First-principles data

isolated neutral P–Ca diatomic system, lowest electronic state found, classical scattering by the repulsive part of the potential, P striking Ca at rest, by laboratory energy
functional: scalar-relativistic r2SCAN
remark: not checked against measurements
S_n(E = 177 eV): 292 eV Å²
S_n(E = 532 eV): 502 eV Å²
S_n(E = 1773 eV): 723 eV Å²
S_n(E = 5319 eV): 943 eV Å²

an adlayer of NH3 on Si-terminated tetragonal MoSi2(112), 1.24 nm² cell
functional: harmonic free energies on optB88-vdW//rev-vdW-DF2
remark: not checked against measurements; rough, and ignores reactions
thermodynamic equilibrium coverage (T = 200 °C, p = 10 Pa NH₃): 0.0 per nm²
thermodynamic equilibrium coverage (T = 300 °C, p = 10 Pa NH₃): 0.0 per nm²
thermodynamic equilibrium coverage (T = 400 °C, p = 10 Pa NH₃): 0.0 per nm²

the reaction CH3O* → HCHO* + H* on Rh(211)
functional: optB88-vdW//rev-vdW-DF2
remark: not checked against measurements
reaction energy E_rxn, non-interacting separate adsorbates: 0.01 eV

ligand-exchange equilibrium [ReO₃(OH)(H₂O)] + H₂O₂ ⇌ [ReO₂(O₂)(OH)(H₂O)] + H₂O in water, ligand, in any protonation state: peroxide
functional: ωB97M-V/SMD//B3LYP-D4 with 12 explicit outer waters
remark: not checked against measurements, and ωB97M-V/SMD's mean absolute error on binding constants is 1.8 log units; a species may have a lower form; a species often fell apart among outer waters
log K value for the reaction at 25 °C: -1.8
standard Gibbs free energy change for the reaction at 25 °C: 10.2 kJ/mol

gas-phase reaction RuI3 + NH3 → RuI2(NH2) + HI
functional: transition-state theory on ωB97M(2)//PBE0-D3(BJ)
remark: not checked against measurements; the products need a change of spin; the barrier from the reactants' complex may be much higher
log10(k_obs/s⁻¹) under pseudo-first-order conditions, 100 Pa co-reactant, 200 °C: -6.2
log10(k_obs/s⁻¹) under pseudo-first-order conditions, 100 Pa co-reactant, 300 °C: -4.5
log10(k_obs/s⁻¹) under pseudo-first-order conditions, 100 Pa co-reactant, 400 °C: -3.3

amorphous In-Ga-Zn oxide (In:Ga:Zn = 3:1:2), O atom (bonded to 3 In and 1 Zn at 2.05 to 2.45 Å), defect-free, quenched sample 2
functional: DFT-r2SCAN
remark: such values missed their lab check; a learned potential made the glass
oxygen-17 quadrupolar coupling C_Q: -2.50 MHz
η (EFG): 0.84

P at a Σ = 11 (332)[11̄0] symmetric tilt GB in body-centred cubic Mo, one solute atom per 0.93 nm²
functional: DFT-PBEsol
remark: only its sign in r2SCAN was checked against measurements
Rice-Wang strengthening energy per solute atom (positive = strengthening, negative = embrittling), solute in its most stable site on either fracture surface: -1.23 eV

gas-phase reaction ZrCl3(NHtBu) → ZrCl3 + NHtBu
functional: r2SCAN-D4//PBE0-D3(BJ)
remark: not checked against measurements
BDE_298: 388.6 kJ/mol

gadolinium-doped tetragonal Hf₀.₅Zr₀.₅O₂ (space group P42/nmc) with Gd on 6.25% of its cation sites and compensating vacancies on 1.56% of its O sites, clamped to the polar phase's (111) plane at +2% biaxial strain, in its own lowest orientation, one quasi-random Hf15Zr15Gd2O63 cell
functional: r2SCAN+rVV10
remark: the tetragonal cell is distorted, and is tetragonal only on average
effective coordination number of O: 3.3
average bond length of O: 2.146 Å

am-SiO₂ with a surface OH concentration of 4.1 per nm², C atom (in C7H9O2Si; bonded to 3 H and O) of the adsorbed product of the step O-SiPh(OMe)2* + H2O → O-SiPh(OH)(OMe)* + MeOH (earlier: SiPh(OMe)3 binds at O-H and loses OMe as MeOH), coverage 0.69 per nm²
functional: PBEsol ΔSCF on r2SCAN+rVV10 geometries
remark: its lab check passed, but had no case like this; one small patch, and a learned potential made the glass; the surface is metastable, as it has a lower form; the product may have lower forms
C 1s core ionization energy (relative to the vacuum level of the surface with no adsorbate, calibrated using one experimental peak): 292.35 eV

the aqueous equilibrium [VO(OH)3] + C2H4O2 ⇌ [VO(C2H3O2)(OH)2(H2O)], ligand, in any protonation state: acetate
functional: ωB97M-V/SMD//B3LYP-D4 with no outer waters
remark: not checked against measurements, and ωB97M-V/SMD's mean absolute error on binding constants is 8.1 log units
log K value for the reaction at 25 °C: -3.7
standard Gibbs free energy change for the reaction at 25 °C: 21.0 kJ/mol

w-CdS with a 180° domain wall on (213̄0), an IDB* with a kink every 2½ cells, whose step moves those kinks, at -3% biaxial strain across the polar axis
functional: r2SCAN+rVV10
average length of the bonds formed by Cd within a ferroelectric domain: 2.511 Å
l_av(Cd), domain wall: 2.507 Å
d_mean(Cd) at the domain-wall-motion transition state: 2.501 Å

amorphous InGaZnO4 of low density (5.24 g/cm³), H atom (of a hydroxyl; nearest O at 0.974 and 1.95 Å; its O has In at 2.12 Å (which has 6 O), In at 2.22 Å (5 O)) at interstitial H (charge -1; as a hydroxyl; nearest metals In at 2.4 Å, In at 2.5 Å, Zn at 2.6 Å, Zn at 2.8 Å and Ga at 3.1 Å)
functional: HSE06 on r2SCAN geometries
remark: such values missed their lab check, which had only other elements; a learned potential made the glass; metals trap two of the electrons, and in HSE06 such forms are almost never as stable as charge +1; includes a lasting rearrangement of the glass
C_Q(²H): 0.272 MHz
η (EFG): 0.08

Ni(Me-amd)2 adsorbed on Ni-terminated δ-Ni2Si(100) (axes b < a < c), Me-amd: N,N'-dimethylacetamidinate
functional: detailed balance with unit sticking on RPBE//rev-vdW-DF2
remark: the same calculation in rev-vdW-DF2 missed its lab check on binding energies
lg(k_des/s⁻¹) at T = 200 °C: 2.0
lg(k_des/s⁻¹) at T = 300 °C: 5.3
lg(k_des/s⁻¹) at T = 400 °C: 7.7

cubic yttrium oxide in Ia3̄, O vacancy, charge -1, spin 1/2, about C1 symmetry, nucleus: Y with 5 O at 2.25 to 2.37 Å, with the most spin
functional: r2SCAN on HSE06 geometries
atomic spin population (Voronoi partitioning): 0.270 electrons

HfO₂ (hafnium oxide) in Pca2₁, Si substituting for Hf, charge +1, spin 1/2, about C1 symmetry, nucleus: Si with 6 O at 1.78 to 1.87 Å, part of the defect, 1.78 Å from the atom with the most spin
functional: DFT-HSE06
remark: the electron may be partly the host's own; the isotropic part lacks core polarization
A_iso(²⁹Si): 32.2 MHz
²⁹Si anisotropic HFCC A_aniso (A∥ = A_iso + 2A_aniso): -0.59 MHz

AlSc in Pm3̄m, Sc vacancy
functional: LAK + defect scattering theory
remark: not checked against measurements
residual resistivity per atomic percent in the dilute limit: 13.5 μΩ cm per at.%

gaseous CrO(OH), name: hydroxooxochromium
functional: ωB97M-V//ωB97X-D3(BJ)
remark: not checked against measurements; the double hybrid and the other functionals disagree; spin-contaminated
ionization energy without geometry relaxation: 8.94 eV

BC adsorbed on Ni/Si-terminated NiSi(111)
functional: r2SCAN+rVV10//rev-vdW-DF2
remark: the same calculation in rev-vdW-DF2 missed its lab check
formation energy (gas-phase references: BH₃, CH₄, H₂): 0.93 eV

aqueous-phase Si–O hydrolysis of the borosilicate glass model Si(OH)₃–OB(OH)₂ with H₃O⁺ as the acid, 3 further explicit waters, etchant at 1 mol/L, associative path
functional: ωB97M-V/C-PCM//B3LYP-D4
remark: this method missed its lab check; probably too high, as the hydronium must stay beside the bond
relative Gibbs energy of the pre-reactive complex (25 °C, separated reactants as zero): 31.7 kJ/mol
relative Gibbs energy of TS1 (Si-O bond forming and H transfer, 25 °C, separated reactants taken as zero): 83.2 kJ/mol
Gibbs free energy of the intermediate (adduct) relative to the separated reactants at 25 °C: 65.3 kJ/mol
ΔG(TS2, Si–O cleavage + H transfer) vs. separated reactants at 25 °C: 82.7 kJ/mol
free energy of the product complex with respect to the isolated reactants at 25 °C: 38.9 kJ/mol

polar orthorhombic (Pca21) Hf0.75Zr0.25O2 with La on 6.25% of the cation sites and compensating vacancies on 1.56% of the O sites, stress-free, one quasi-random Hf23Zr7La2O63 cell
functional: DFT-PBEsol
remark: not checked against measurements
a: 5.265 Å
b-axis length: 5.052 Å
unit-cell parameter c: 5.094 Å

gas-phase reaction Ta(NtBu)(NMe2)3 → Ta(NtBu)H(NMe2)2 + MeN=CH2
functional: ωB97M-V//PBE0-D3(BJ)
remark: not checked against measurements
single-step enthalpy barrier at 298 K: 186.7 kJ/mol
activation Gibbs energy ΔG‡ at 298 K and 1 bar for a single step: 190 kJ/mol
activation Gibbs energy ΔG‡ at 500 K and 1 bar for a single step: 191 kJ/mol
activation Gibbs energy ΔG‡ at 700 K and 1 bar for a single step: 192 kJ/mol

model Ru native oxide: disordered RuO₂ overlayer on Ru(0001), 3.8 OH per nm², reaction O-H* + Ru(tmm)(CO)3 → O-Ru(CO)3(tmm·H)* (Ru(tmm)(CO)3 = tricarbonyl(trimethylenemethane)ruthenium) at a full inhibitor layer of acetic acid (bound by AcOH + OH* → C2H3O2* + H2O; 3.8 per nm²), less one molecule per cell,, 1.57 nm² cell
functional: r2SCAN+rVV10
remark: one patch of a glass that a learned potential made; other bonds change too; the reference layer relaxed to a lower form
transition-state Bader charge of the reacting O atom: -0.96 e
transition-state Bader charge of the reacting H atom: 0.31 e
transition-state Bader charge of the reacting Ru atom: 0.96 e
transition-state Bader charge of the reacting C atom: -0.25 e

a-InGaO (In:Ga = 3:1), O atom (bonded to 3 In; 2.78 Å from the defect) at an O vacancy holding two H (charge 0; as two H on metals; the missing O was bonded to 3 In; nearest metals In at 1.9 Å, In at 2.1 Å, In at 2.1 Å, In at 3.7 Å and In at 3.7 Å)
functional: DFT-r2SCAN
remark: such values missed their lab check; a learned potential made the glass
oxygen-17 quadrupolar coupling C_Q: 6.13 MHz
η (EFG): 0.17

(0001) surface of β-Si₃N₄ with NH₂ and NH coverages of 6.0 and 6.0 nm⁻², Mo atom (in Cl3H3MoN2; bonded to N and 3 Cl, and to N of the surface) of the adsorbed product of the step N-MoCl4* + N2H4 → N-MoCl3(NHNH2)* + HCl (earlier: MoCl5 binds at N-H and loses Cl as HCl), coverage 0.67 per nm²
functional: PBEsol ΔSCF on r2SCAN+rVV10 geometries
remark: its lab check passed, but had no case like this; its calibration, in a metal, may not carry over; the product may have lower forms; about the mean of a spin-split line; functionals disagree widely; less sure for a transition metal in a compound
Mo 3d5/2 core ionization energy (relative to the vacuum level of the surface with no adsorbate, calibrated using one experimental peak): 233.59 eV

interstitial O in amorphous In-Ga-Zn-O with an In:Ga:Zn atomic ratio of 3:2:1, at a site where it rests at charge 0 as a peroxide ion, with O bonded to Zn at 2.10 Å, In at 2.13 Å, In at 2.37 Å, and O bonded to Ga at 2.08 Å, In at 2.27 Å, In at 2.58 Å
functional: HISS
remark: a learned potential made the glass; not checked against measurements, and a related check on crystals missed; a single hole may be bound too weakly; one site in one model
charge-state transition level (0/-1) under the CBM: 0.57 eV
charge-state transition level (-1/-2) under the CBM: 1.85 eV
charge-state transition level (0/-1) referenced to the VBM: 2.50 eV
charge-state transition level (-1/-2) referenced to the VBM: 1.21 eV

Si–Si cleavage step in silicon wet etching by aqueous HF/acetic acid (cluster model Si(SiH₃)(OH)₂-SiH₃), 3 further explicit waters, etchant at 1 mol/L, its parts already together, associative path
functional: PBE0-D3(BJ)/SMD//B3LYP-D4
remark: this method missed its lab check; the change with temperature is unreliable
log10 of the pseudo-first-order Eyring rate constant per bond in s⁻¹ at 80 °C and 1 mol/L preassociated etchant: 1.2

Cl substituting for Ru at the metastable form of the coincidence interface of RuAl(110) with O-terminated α-quartz SiO2(0001), most stable site, one solute atom per 1.26 nm², matched at 10:6 surface cells, rotated by 0°, SiO2 strained by 1.1% and -1%
functional: DFT-r2SCAN
remark: an idealized interface, with no sites tried inside the SiO2; the partner has distorted; the clean interface may be only metastable; a lower, rearranged form isn't counted; the host has moments that may be an artifact; the interface was relaxed in a higher electronic state
shortest Cl–Ru interatomic distance involving the solute: 2.38 Å
shortest Cl–Al interatomic distance involving the solute: 2.83 Å
shortest Cl–O interatomic distance involving the solute: 2.90 Å
shortest Cl–Si interatomic distance involving the solute: 3.23 Å
Bader charge of the chlorine solute: -0.54 e
Voronoi atomic volume of segregated Cl: 19.8 Å^3

gas-phase reaction TaEt4 → TaEt3 + Et
functional: PBE0-D3(BJ)
initial-state Ta-C bond length for the ligand that is lost: 2.138 Å
total Wiberg-Mayer bond order to the leaving ligand: 0.90
relaxed force constant (1/compliance constant) of the scissile bond: 204 N/m
q_Bader(leaving ligand) in the reactant: -0.51 e
unrelaxed electronic dissociation energy: 372 kJ/mol

gas-phase ion-pair formation e⁻ + SbH2Ph → SbH2⁻ + Ph⁺ + e⁻
functional: ωB97M-V//ωB97X-D3(BJ)
remark: not checked against measurements
0 K thermochemical threshold energy: 9.57 eV

Cu2Sb in P4/nmm, r2SCAN structure
functional: DFT-PBEsol
G/A (ballistic) across (001): 0.601 ×10¹⁵ S/m²
G/A (ballistic) across (100): 0.703 ×10¹⁵ S/m²
G/A (ballistic) across (110): 0.688 ×10¹⁵ S/m²
G/A (ballistic) across (101): 0.666 ×10¹⁵ S/m²
G/A (ballistic) across (111): 0.670 ×10¹⁵ S/m²

one adsorbed Mg atom on an Cu(100) substrate
functional: transition-state theory on r2SCAN+rVV10
remark: this method missed its lab check on barriers
jump rate per path along the easiest diffusion direction at 25 °C: 7.4e+07 s⁻¹
jump rate per path along the easiest diffusion direction at 100 °C: 6.7e+08 s⁻¹
jump rate per path along the easiest diffusion direction at 250 °C: 8.1e+09 s⁻¹
jump rate per path along the easiest diffusion direction at 400 °C: 3.3e+10 s⁻¹